{"compound": "trigonal TiPt₂S₂Se₄", "space_group": "No. 156", "system": "with the lattice vectors of ZrPt₂S₂Se₄", "method": "rev-vdW-DF2", "density of states within about 0.2 eV of the Fermi level [states/eV per atom]": 0.329}
{"compound": "monoclinic Nb₃W₂", "space_group": "No. 12", "system": "with the lattice vectors of V₃W₂", "method": "DFT (PBEsol)", "density of states within about 0.2 eV of the Fermi level [states/eV per atom]": 0.482, "shear modulus (Hill average) [GPa]": 150.2, "Young's modulus (Hill average) [GPa]": 404.9, "Poisson's ratio (Hill average)": 0.347, "longitudinal speed of sound in a polycrystal [km/s]": 6.475, "transverse speed of sound in a polycrystal [km/s]": 3.132}
{"compound": "tetragonal Ba₂In₇Sn", "space_group": "No. 115", "system": "uniaxial strain ∥ [110]: -1.5%, transverse dimensions constant", "method": "v2-sregTM", "remark": "doubtful", "density of states within about 0.2 eV of the Fermi level [states/eV per atom]": 0.284}
{"compound": "Hf3RuRh2", "space_group": "P4/mmm", "system": "at 16 GPa", "method": "DFT (r2SCAN)", "density of states within about 0.2 eV of the Fermi level [states/eV per atom]": 0.632}
{"compound": "rhombohedral CuIn₂Bi", "space_group": "No. 160", "system": "at 1.5 gigapascals", "method": "WC", "density of states within about 0.2 eV of the Fermi level [states/eV per atom]": 0.430, "mean Fermi velocity [10⁵ m/s]": 9.326}
{"compound": "CuCrTe2", "space_group": "R-3m", "system": "at 6 GPa", "method": "DFT (r2SCAN)", "remark": "doubtful: it relaxed to a cell whose proportions differ from the given one's by over 8%", "density of states within about 0.2 eV of the Fermi level [states/eV per atom]": 0.164, "mean Fermi velocity [10⁵ m/s]": 3.277, "spin polarisation near the Fermi level [%]": 86.11, "largest spin moment on one atom [μB]": 3.117}
{"compound": "tetragonal TaMoN", "space_group": "No. 129", "method": "rSCAN", "density of states within about 0.2 eV of the Fermi level [states/eV per atom]": 0.257}
{"compound": "tetragonal UFe₂P₂", "space_group": "No. 129", "system": "biaxial ε_∥ = +0.5%, (001) plane", "method": "PBEsol+SOC", "density of states within about 0.2 eV of the Fermi level [states/eV per atom]": 1.231, "largest spin moment on one atom [μB]": 0.093, "largest orbital moment on one atom, in size [μB]": 0.116}
{"compound": "VMo4Sn", "space_group": "Cmmm", "system": "at 6 GPa", "method": "DFT (r2SCAN)", "density of states within about 0.2 eV of the Fermi level [states/eV per atom]": 0.899}
{"compound": "tetragonal BeCuSn₂As₄", "space_group": "No. 82", "method": "DFT (r2SCAN)", "density of states within about 0.2 eV of the Fermi level [states/eV per atom]": 0.372}
{"compound": "MnP-type NiSi", "space_group": "Pnma", "system": "+6.75% shear strain between [001] and [010]", "method": "DFT (PBEsol)", "density of states within about 0.2 eV of the Fermi level [states/eV per atom]": 0.288, "energy relative to the unstrained cell [meV/atom]": 19.41, "shear stress [GPa]": 7.509}
{"compound": "orthorhombic VTe₃", "space_group": "No. 63", "method": "r²SCAN+D3(BJ)", "density of states within about 0.2 eV of the Fermi level [states/eV per atom]": 0.448}
{"compound": "cubic Fe₃Zn", "space_group": "No. 225", "method": "DFT-LDA", "density of states within about 0.2 eV of the Fermi level [states/eV per atom]": 1.149, "mean Fermi velocity [10⁵ m/s]": 1.732, "spin polarisation near the Fermi level [%]": -52.49, "largest spin moment on one atom [μB]": 2.205}
{"compound": "PtNi7", "space_group": "P-6m2", "system": "+1% uniaxial strain along [11-20]", "method": "hybrid DFT (HSE06)", "remark": "doubtful: the cell isn't fully relaxed", "density of states within about 0.2 eV of the Fermi level [states/eV per atom]": 0.274, "spin polarisation near the Fermi level [%]": -24.25, "largest spin moment on one atom [μB]": 1.107, "energy relative to the unstrained cell [meV/atom]": -24.45, "uniaxial stress, positive in tension [GPa]": 1.422}
{"compound": "Y4Ir3Au", "space_group": "P4/mmm", "system": "at 3 GPa", "method": "DFT (r2SCAN)", "remark": "doubtful", "density of states within about 0.2 eV of the Fermi level [states/eV per atom]": 0.373}
{"compound": "tetragonal YPt₃Ge", "space_group": "No. 99", "method": "DFT (r2SCAN)", "density of states within about 0.2 eV of the Fermi level [states/eV per atom]": 0.387, "shear modulus (Hill average) [GPa]": 52.81, "Young's modulus (Hill average) [GPa]": 139.8, "elastic constant C11 [GPa]": 211.4, "elastic constant C12 [GPa]": 100.8, "elastic constant C13 [GPa]": 90.37}